{"formula": "C14 Laves phase NbFe2", "xc": "RPBE", "net moment [μB/atom]": 0.90}
{"formula": "cubic RuNi2Ga", "sg": "Fm-3m", "xc": "PBEsol", "net moment [μB/atom]": 0.30}
{"formula": "cubic perovskite TlNiF3", "sg": "Pm-3m", "xc": "r²SCAN", "net moment [μB/atom]": 0.00, "measured": "TlNiF3 (6H, P63/mmc): saturation moment per atom = 0.084 μB (77 K)"}
{"formula": "monoclinic Li6Cr2O7", "sg": "P21/c", "xc": "PBE+U", "net moment [μB/atom]": 0.00}
{"formula": "orthorhombic HfMoTi2O8", "sg": "Pmmm", "xc": "r²SCAN", "net moment [μB/atom]": 0.17}
{"formula": "cubic FeCoPt2", "sg": "Fm-3m", "xc": "PBE", "remark": "not the ground state", "net moment [μB/atom]": 1.41}
{"formula": "monoclinic Hf2NbVN4", "sg": "C2/m", "case": "[010] axis strained uniaxially by +1.6%", "xc": "PBEsol", "net moment [μB/atom]": 0.05}
{"formula": "tetragonal La2LuFeO6", "sg": "P4/mmm", "case": "P = 5 GPa", "xc": "r²SCAN", "net moment [μB/atom]": 0.30}
{"formula": "tetragonal Fe2Co3Cu3", "sg": "P4mm", "case": "under biaxial strain of +2.4% in the (001) plane", "xc": "PBE", "net moment [μB/atom]": 1.26}
{"formula": "monoclinic MgFeF5", "sg": "C2/c", "xc": "r²SCAN", "net moment [μB/atom]": 0.00}
{"formula": "Co", "sg": "Fm-3m", "xc": "PBEsol", "net moment [μB/atom]": 1.63, "measured": "saturation moment per atom = 1.7 μB (fcc, bulk phase value)"}
{"formula": "Ag6MnO4", "sg": "P63mc", "case": "on the lattice of Na6MnO4", "xc": "PBEsol", "net moment [μB/atom]": 0.19}
{"formula": "hexagonal AlVTe4", "sg": "P-6m2", "xc": "LDA", "net moment [μB/atom]": 0.14}
{"formula": "orthorhombic FeCo7", "sg": "Cmm2", "xc": "PBEsol", "net moment [μB/atom]": 1.71}
{"formula": "cubic thallium manganese fluoride (TlMnF3)", "sg": "Pm-3m", "case": "[001] axis strained uniaxially by +2.25%", "xc": "r²SCAN", "net moment [μB/atom]": 0.00}
{"formula": "rhombohedral Sr3NiRhO6", "sg": "R-3c", "xc": "PBE+U", "net moment [μB/atom]": 0.09}
{"formula": "tetragonal EuVSe4", "sg": "I41/amd", "xc": "PBEsol", "net moment [μB/atom]": 1.02}
{"formula": "Fe2Pt3Pd3", "sg": "P4mm", "case": "+2.4% biaxial strain in the (001) plane, other dimensions held", "xc": "PBEsol", "net moment [μB/atom]": 1.07}
{"formula": "La2TiScO6", "sg": "R-3", "xc": "PBE", "net moment [μB/atom]": 0.10}
{"formula": "Na2NiSe2O6", "sg": "R-3m", "xc": "PBE+U", "net moment [μB/atom]": 0.00}
{"formula": "tetragonal MnCoNi6", "sg": "P4/mmm", "xc": "WC", "net moment [μB/atom]": 1.09}
{"formula": "monoclinic Ba2LaRuO6", "sg": "C2/m", "xc": "vdW-DF-cx", "net moment [μB/atom]": 0.30}
{"formula": "HfVS4", "case": "ultrathin sheet, +1.6% in-plane uniaxial strain perpendicular to the shortest lattice vector, other dimensions fixed", "xc": "LDA", "net moment [μB/atom]": 0.15}
{"formula": "vanadium(III) oxybromide (VOBr)", "case": "ultrathin sheet, +1.5% equibiaxial in-plane strain", "xc": "HSE06", "net moment [μB/atom]": 0.67}